Q: What does r2SCAN give for Zn₂(NH₂)F₃ (P2₁/m)?
A: The magnetization M is 0.0 μB/atom.

Q: What does PBEsol give for LaBi₃O₆ (Ia3̄)?
A: The magnetization M is 0.0 μB/atom.